r2SCAN with HSE06 band edges run on MgZn3Se4 (P-43m), point defect Li_Zn, an ordered alloy, in the growth that favours it most, with chemical potentials relative to the elements of -2.13 eV for Li and -1.67 eV for Zn (remark: not checked against measurements) finished: formation energy with Fermi level at valence band top (charge +1) = 1.23 eV, formation energy with Fermi level at valence band top (charge -1) = 1.42 eV, formation energy with Fermi level in mid gap = 0.10 eV
HSE06 run on Mg3CdTe4 (P-43m), point defect B_Te, an ordered alloy, with the pure elements as reservoirs (remark: a lower state may be missing; an unsure finite-size correction; not checked against measurements) finished: formation energy with Fermi level at valence band top (charge +5) = 3.84 eV
r2SCAN with HSE06 band edges run on Aurivillius-phase SBT (Cmc2_1), point defect Ba_Sr, in the growth that favours it most, with chemical potentials relative to the elements of -5.74 eV for Ba and -6.1 eV for Sr (remark: not checked against measurements) finished: formation energy with Fermi level at valence band top (charge 0) = 0.14 eV, formation energy with Fermi level in mid gap = 0.14 eV
HSE06 run on 3R-MoS2 (R3m), interstitial Cr, with the pure elements as reservoirs (remark: a lower state may be missing; a hybrid suits this metal reservoir poorly; not checked against measurements) finished: formation energy with Fermi level at valence band top (charge +2) = -0.18 eV
r2SCAN with HSE06 band edges run on antiferroelectric lead zirconium oxide, point defect B_Zr, in the growth that favours it most, with chemical potentials relative to the elements of -5.11 eV for B and -9.04 eV for Zr (remark: an unsure finite-size correction; not checked against measurements) finished: formation energy with Fermi level at valence band top (charge -5) = 17.29 eV
r2SCAN with HSE06 band edges run on Ga7AlAs8 (F-43m), point defect Nb_Ga, an ordered alloy, on the 4a site with 4 As neighbours at a mean 2.46 Å, in the growth that favours it most, with chemical potentials relative to the elements of -1.35 eV for Nb and -0.67 eV for Ga (remark: not checked against measurements) finished: formation energy with Fermi level at valence band top (charge +2) = 1.99 eV, formation energy with Fermi level at valence band top (charge +1) = 2.00 eV, formation energy with Fermi level at valence band top (charge 0) = 2.35 eV, formation energy with Fermi level at valence band top (charge -2) = 6.31 eV, formation energy with Fermi level in mid gap = 2.35 eV
r2SCAN with HSE06 band edges run on zircon (ZrSiO4), point defect Se_O, in the growth that favours it most, with chemical potentials relative to the elements of -0.21 eV for Se and -3.58 eV for O (remark: not checked against measurements) finished: formation energy with Fermi level at valence band top (charge +3) = -2.47 eV, formation energy with Fermi level at valence band top (charge +2) = -0.33 eV, formation energy with Fermi level at valence band top (charge +1) = 1.71 eV, formation energy with Fermi level at valence band top (charge 0) = 3.84 eV, formation energy with Fermi level in mid gap = 3.84 eV
r2SCAN+rVV10 with HSE06 band edges run on 1T-HfS2 (P-3m1), Se on S's site, in the growth that favours it most, with chemical potentials relative to the elements of 0 eV for Se and -0.39 eV for S (remark: not checked against measurements) finished: formation energy with Fermi level at valence band top (charge +2) = 0.98 eV, formation energy with Fermi level at valence band top (charge 0) = 0.02 eV, formation energy with Fermi level in mid gap = 0.02 eV
r2SCAN with HSE06 band edges run on YAl3N4 (Cm), point defect Ba_Y, an ordered alloy, in the growth that favours it most, with chemical potentials relative to the elements of -0.48 eV for Ba and -2.89 eV for Y (remark: the host itself is unstable; the chemical potentials are unsure; not checked against measurements) finished: formation energy with Fermi level at valence band top (charge +1) = 2.65 eV, formation energy with Fermi level at valence band top (charge 0) = 3.56 eV, formation energy with Fermi level at valence band top (charge -1) = 5.12 eV, formation energy with Fermi level in mid gap = 3.26 eV
r2SCAN with HSE06 band edges run on tetragonal PbTiO3 (P4mm), interstitial Li, in the growth that favours it most, with chemical potentials relative to the elements of -2.26 eV for Li (remark: a lower state may be missing; not checked against measurements) finished: formation energy with Fermi level at valence band top (charge +1) = -0.47 eV, formation energy with Fermi level in mid gap = 1.06 eV
r2SCAN with HSE06 band edges run on Al8SbAs7 (F-43m), point defect Sc_Al, an ordered alloy, on the 16e site with 4 As neighbours at a mean 2.48 Å, in the growth that favours it most, with chemical potentials relative to the elements of -1.94 eV for Sc and 0 eV for Al (remark: the defect may not keep this charge in a larger cell; not checked against measurements) finished: formation energy with Fermi level at valence band top (charge -1) = 3.35 eV
r2SCAN+rVV10 with HSE06 band edges run on GaAlSb2 (P-4m2), point defect Ni_Ga, an ordered alloy, in the growth that favours it most, with chemical potentials relative to the elements of -0.86 eV for Ni and -0.41 eV for Ga (remark: the defect may not keep this charge in a larger cell; not checked against measurements) finished: formation energy with Fermi level at valence band top (charge +1) = 2.42 eV, formation energy with Fermi level at valence band top (charge -3) = 5.13 eV